First-principles data

HISS gives complex of one oxygen vacancy and 2 fluorine atoms near the m-HfO₂(001)/a-SiO₂ interface (2.0 Å into the amorphous SiO2 from interface 1) (remark: one site in one model; shallow levels aren't counted) a stable charge across the gap of monoclinic HfO2 of 0.00 e.